Calculated properties

- loss of F⁻ from WF3(NH2) on gas-phase electron attachment to leave neutral WF2(NH2): ωB97M-V//ωB97X-D3(BJ) (remark: not checked against measurements; a ground state's spin is unsure) thermochemical threshold at 0 K 1.85 eV